ordered MgS₀.₅Te₀.₅ (R3m); GW (G0W0@r²SCAN); theoretical energy gap: 3.09 eV
CaIrPtO6 (P312); r²SCAN+rVV10; theoretical energy gap: 0.22 eV
Hf1 O6 Sn1 Zn2 (P2₁/c); HSE06; theoretical energy gap: 4.24 eV
Mo3 Se2 Te6 Ti1 (P3m1), +2% axial strain along [1-100] at fixed cross-section; LAK; theoretical energy gap: 0.00 eV
A15 V₃Ir, [001]–[110] shear strain: +2.25%; HISS; theoretical energy gap: 0.00 eV [experiment: unstrained V3Ir (A15, Pm-3n): band gap 0 eV (a metal, no gap)]
SrInSn (P63mc), on the lattice of SrHgSn; r²SCAN+rVV10+SOC; theoretical energy gap: 0.00 eV
γ-Ge3N4 (Fd-3m); r²SCAN+SOC; theoretical energy gap: 2.66 eV
Al3 Ga1 N2 Sb2 (P3m1); r²SCAN+D3(BJ); theoretical energy gap: 0.00 eV
La1 Sn2 Zn1 (P4/nmm); HISS; theoretical energy gap: 0.00 eV
RbBaAs (F-43m), on the lattice of RbBaP; SCAN0; theoretical energy gap: 2.25 eV
Ta2Ti2CN (Imm2); HSE06; theoretical energy gap: 0.00 eV
Br1 Cl5 Cs1 Ti1 Tl1 (Imm2); r²SCANh; theoretical energy gap: 2.90 eV
Al5 In1 Sb6 (R3); MVS; theoretical energy gap: 1.74 eV
Al1 B2 N3 (P6₃mc), biaxial ε_∥ = -1.5%, (0001) plane; DD-RSH-CAM; theoretical energy gap: 5.82 eV
CdBe2Zn2Se5 (R3m); HSE06; theoretical energy gap: 2.41 eV
Al1 In1 N4 Sc2 (P4mm), biaxial ε_∥ = +0.75%, (001) plane; SCAN; theoretical energy gap: 0.67 eV
Cd3S2Se (Pmn21); PBEsol; theoretical energy gap: 0.66 eV
In3Ga2AlAs6 (Pmm2), on the lattice of In3Ga2AlSb6; HSE06; theoretical energy gap: 0.00 eV
KAgGa2S4 (I-42m); LAK; theoretical energy gap: 1.72 eV
Cu1 Mo2 Nb1 (P4/mmm); HSE06; theoretical energy gap: 0.00 eV
C4 Nb3 Si2 Ti3 (P3m1); rSCAN; theoretical energy gap: 0.00 eV
CsI2 (C2/m); HSE06; theoretical energy gap: 2.65 eV
YPO2S (P3m1); HSE06; theoretical energy gap: 3.19 eV
S8 Ta1 V2 W1 (Pmm2), biaxial ε_∥ = +2.4%, (010) plane; HSEsol; theoretical energy gap: 0.00 eV